First-principles data

Q: What does r2SCAN meta-GGA give for arsenic-site lead in PdAsO4 in I41md, #109 (1 in 6)?
A: The lattice parameter a is 6.560 angstrom, the length of lattice vector c is 6.029 angstrom, the average distance from the dopant site to its 6 nearest neighbors is 2.125 angstrom and the change in average atomic volume is 2.658 %.

Task: estimate the r²SCAN+SOC result for the (100) surface of BaRh2Zn2 in I4/mmm (6.7 Å film) (remark: doubtful: it includes the strain energy of another functional's geometry).
Answer: E_surf 1.11 J m-2

Task: estimate the DFT (PBEsol) result for Zr2Ti2N3 in C2/m.
Answer: bulk modulus 220 GPa

Q: What does DFT (PBEsol) give for U2RhSi3 in P6/mmm, #191?
A: The electronic DOS in a window of about ±0.4 eV centered on the Fermi energy is 1.836 states/eV per atom, the DOS spin polarization near EF is 52.41 % and the largest local magnetic moment (spin contribution) is 1.793 μB.

Q: What does r2SCAN meta-GGA give for W2Mo2GeSi7 in P4mm, #99?
A: The electronic DOS in a window of about ±0.4 eV centered on the Fermi energy is 0.114 states/eV per atom.

Q: What does r2SCAN meta-GGA give for the (010) surface of Sc7Co2S2 in Imm2 (20.3 Å film)?
A: The electron work function is 3.83 eV.

Q: What does DFT (PBEsol) give for nickel-site cobalt in wolframite-type NiMoO4 in P2/c, #13 (1 in 4) (remark: not the ground state)?
A: The calculated energy of the lowest unoccupied state relative to the highest occupied state is 0.000 eV.

Task: estimate the PET-OMAD-S (machine-learned potential) result for platinum-site aluminum (site 1 of 2) in TiPt4Se10 in P-3m1, #164 (1 in 12) (remark: doubtful: it includes the strain energy of another functional's geometry).
Answer: ΔE_sub -0.95 eV

Task: estimate the DFT (PBEsol) result for a (10-11) slab of ZrFe6Ge6 in P6/mmm, #191 (7.6 Å film) (remark: not the ground state).
Answer: average nearest-neighbor distance 2.440 angstrom, height difference between the highest and lowest nuclei in the film 6.439 angstrom and min. internuclear distance 2.327 angstrom

Q: What does BEEF-vdW give for the (110) surface of AgAuPdSn in F-43m (9.2 Å film) (remark: doubtful: it includes the strain energy of another functional's geometry)?
A: The E_surf is 0.58 J m-2.

Task: estimate the r²SCAN+SOC result for LaGa4Al in Cmcm, #63.
Answer: electronic DOS in a window of about ±0.4 eV centered on the Fermi energy 0.409 states/eV per atom

Q: What does MACE-MPA-0 (machine-learned potential) give for a (11-20) slab of BaPtZnIn in R3m, #160 (9.0 Å film)?
A: The E_surf is 0.58 J m-2.

Q: What does r2SCAN meta-GGA give for Pd6MgIn in Cmmm, #65?
A: The S-wave velocity of the polycrystalline material is 2.080 km/s and the Debye characteristic temperature from elastic data is 278.8 K.

Task: estimate the DFT (PBEsol) result for a neutral silver-on-cobalt antisite in Co4AgSe8 in I-4m2, #119 (26-atom cell, from the pure elements).
Answer: E_f 1.59 eV

Task: estimate the rev-vdW-DF2 result for a free-standing 2D crystal of Sn4Ge4Se5Te3 in Pm, #6 (1 layer) (remark: doubtful: the cells may differ in a second way, such as a distortion that only some of them made, so their differences needn't come from the stated change).
Answer: effective mass of electrons 0.16 m_e

Task: estimate the PET-OMat-S (machine-learned potential) result for Au substituting for Ti in α-Ti in P63/mmc (1 in 36).
Answer: ΔE_sub -0.81 eV

Task: estimate the r2SCAN meta-GGA result for a (001) slab of HfTi4C2N3 in C2/m, #12 (9.7 Å film).
Answer: electronic DOS in a window of about ±0.2 eV centered on the Fermi energy 0.354 states/eV per atom

Q: What does HISS give for a (110) slab of La2AgCu in P4/mmm, #123 (7.9 Å film)?
A: The electronic DOS in a window of about ±0.2 eV centered on the Fermi energy is 0.805 states/eV per atom.

Task: estimate the PET-OMat-S (machine-learned potential) result for Sc3As2Se in Immm.
Answer: bulk modulus 84 GPa

Task: estimate the r2SCAN meta-GGA result for silicon-site indium in SrPd2GaSi in P4/nmm, #129 (1 in 8).
Answer: ΔE_sub 0.05 eV

Task: estimate the HISS result for Ni4ZnAl in C2/m, #12.
Answer: calculated band gap 0.00 eV

Q: What does SOGGA give for Pt substituting for Ir in Mg5IrPd4 in P4/mmm (1 in 4)?
A: The electronic DOS in a window of about ±0.4 eV centered on the Fermi energy is 0.297 states/eV per atom.

Task: estimate the EAM (force field) result for Pd3Au in I4/mmm, #139.
Answer: V/N 15.3 Å³ per atom

Task: estimate the r2SCAN meta-GGA result for nitrogen-site arsenic (site 2 of 8) in Zn3In2Ge3N8 in Pm, #6 (1 in 16).
Answer: lattice parameter a 5.882 angstrom, unit-cell edge length b 3.288 angstrom, length of lattice vector c 10.86 angstrom, average distance from the dopant site to its 4 nearest neighbors 2.302 angstrom and change in average atomic volume 5.520 %